Simulation summary

Compound & Symmetry & System & expt. & Functional & IP [eV] \\
\hline
(100) HInO₂ surface & Pmn2₁, No. 31 & 6.7 Å thick film & - & PBE0@PBE & 8.4 \\
β-gallium monoselenide & - & sheet, 1 layer thick & GaSe (phase not stated): ionisation energy 5.4 eV & PBE0@PBE & 6.7 \\
(100) AlIn₂As₃ surface & I-4m2, No. 119 & 4.2 Å thick film & - & r²SCAN & 5.4 \\
GaInSSe & R3m, No. 160 & sheet, 2-layer stack & - & HSE & 6.3 \\
CsKTe3 & Cmc21 & (110) surface, 20.8 Å film & - & PBE+D3 & 4.3 \\
(100) In₂TeS surface & Pmn2₁, No. 31 & 8.4 Å thick film & - & GGA-PBE & 5.3 \\
CdCaI₄ & P2/m, No. 10 & sheet, 2-layer stack & - & PBE+D3(BJ) & 6.5 \\
(11-20) In₂CS surface & R3m, No. 160 & 7.6 Å thick film & - & LDA & 5.1 \\